Computed values

the γ-PtBi$_2$(0001) surface was studied in RPBE, where its barrier to splitting gaseous H2O in RPBE equals 1.65 eV, its transition-state energy for splitting H2O in RPBE equals 1.65 eV and its energy of H2O's fragments side by side in RPBE equals 1.06 eV.
the RuRhP(0 0 1) surface [#62] was studied in RPBE, where its barrier to splitting gaseous H2O in RPBE equals 0.38 eV, its barrier to splitting adsorbed H2O in RPBE equals 0.59 eV, its transition-state energy for splitting H2O in RPBE equals 0.38 eV, its adsorption energy of whole H2O in RPBE equals -0.21 eV and its energy of H2O's fragments side by side in RPBE equals -0.35 eV.
the Pt$_5$Au(0 0 1) surface [#123] was studied in RPBE, where its barrier to splitting gaseous H2O in RPBE equals 0.75 eV, its transition-state energy for splitting H2O in RPBE equals 0.75 eV and its energy of H2O's fragments side by side in RPBE equals 0.15 eV.